First-principles data

CaMoN₂ in P6₃/mmc, No. 194 | PET-MAD-S 1.6 (machine-learned potential) | elastic stiffness c44: 155.4 GPa | ν_VRH: 0.215 | isotropic aggregate VP: 8.390 km/s | transverse elastic wave velocity in the polycrystal: 5.053 km/s | ΘD (elastic): 742.3 K
NbSb in P2₁3, No. 198 | DFT (r2SCAN) | DOS near EF (about ±0.2 eV): 0.754 states/eV per atom
CaZn3SeTe3 in R3m | optB86b-vdW | computed band gap: 1.21 eV
Bi2GeO5 in Cmc21, +3% biaxial strain in the (001) plane, other dimensions held | DFT-PBEsol | computed Eg^dir: 2.486 eV; vs experimental value: Bi2GeO5 (orthorhombic, Cmc21): optical gap 3.35 eV (powder, nanostructure, from absorption edge near 370 nm, nanosheet microflowers, UV-vis diffuse reflectance)
NaAg₂ScCl₆ in R3̄, No. 148, [11̄00] axis strained uniaxially by -2% | DD-r²SCANH | computed band gap: 5.96 eV
In₃Al₄P₇ in R3m, No. 160 | DFT-PBEsol | ΔEf: -0.40 eV/atom
K₂PbSnAs₂ in P3m1, No. 156 | DFT-PBEsol (remark: doubtful) | average electronic part of the relative permittivity: 11.80 | long-wavelength refractive index n∞ averaged over polarisation directions: 3.435
BaLaCl5 in C2/c | PET-MAD-S 1.6 (machine-learned potential) | ΔEf: -2.87 eV/atom
AlGaSb₂O₈ in P2, No. 3, (001)-plane biaxial strain: +1%, cell clamped out of plane | DFT (r2SCAN) | average nearest-neighbor distance: 1.944 Å | smallest first-neighbour distance of oxygen: 1.901 Å | distance from O to its farthest first-shell neighbor: 2.081 Å
LiCa2AsO in P4/mmm | DFT-PBEsol | conduction-band effective mass: 0.15 m_0
AsOCl in P4/nmm, No. 129 | rev-vdW-DF2 | conduction-band effective mass: 0.31 m_0
ZnCdN₁₂ in P1, No. 1 | WC (remark: doubtful: it includes the strain energy of another functional's geometry) | ΔEf: 0.40 eV/atom